formula & space group & functional & result \\
\hline
monoclinic ZrNI & Cc & derived from perturbation theory for the dielectric response (r2SCAN) & refractive index for light polarised along the slowest principal axis 2.56; largest principal value of Z*(Zr) 7.13 e \\
orthorhombic LiCa$_{2}$LuSe$_{4}$ & Cmmm & r2SCAN+rVV10 & lowest optic-mode frequency ω$_{opt}$,min 75 1/cm; highest phonon frequency at Γ with the non-analytical term correction 292 1/cm; vibrational frequency of lithium moving in phase with its own copies 155 1/cm \\
ilmenite-type CaPbO$_{3}$ & - & r2SCAN & calculated bandgap energy 1.98 eV \\
orthorhombic InSnO$_{3}$F & Amm2 & r2SCAN+rVV10 with independent particles and HSE06's gap, at 589 nm & double refraction at 589 nm (if that is longer than the direct-gap wavelength) 0.107; refractive index n at 589 nm (below the direct band gap) 1.90 \\
orthorhombic NaAuSe & Cmcm & HSE06 & calculated direct band gap 2.79 eV \\
cubic CsCu$_{3}$Te$_{3}$ & Pm-3n & r2SCAN+rVV10 & theoretical density 6.15 g/cc; atomization energy per atom 3.35 eV atom⁻¹; electronic DOS g(E$_{F}$) 0.582 per eV per atom \\
cubic RbGaH$_{4}$ & F-43m & PBEsol & V/N 17.0 Å^3/atom \\
cubic Tl$_{3}$TaS$_{4}$ & I-43m & r2SCAN & electron density-of-states effective mass 3.39 m_0; minimum directional electron effective mass 1.22 m_0; electron effective mass in the heaviest direction 1.22 m_0; energy separation to the next conduction band at the CBM 0.00 eV; m*$_{DOS}$,h 4.54 m_0; hole effective mass in the lightest direction 1.19 m_0 \\
Zr3Tc3BeSi2 & P-62m & r2SCAN & magnetic moment per atom 0.00 Bohr magnetons per atom \\
trigonal As$_{3}$O$_{3}$Br$_{3}$ & P31m & r2SCAN+D4 & theoretical density 3.45 g/cc; E$_{compound}$ − E$_{competing}$ phases 71 meV per atom \\
monoclinic HoNb$_{21}$O$_{54}$ & P2 & r2SCAN & V/N 13.9 Å^3/atom \\
rhombohedral KInBr$_{2}$ & R-3m & r2SCAN+rVV10 & theoretical density 3.68 g/cc; E$_{compound}$ − E$_{competing}$ phases 46 meV per atom; atomization energy per atom 2.95 eV atom⁻¹ \\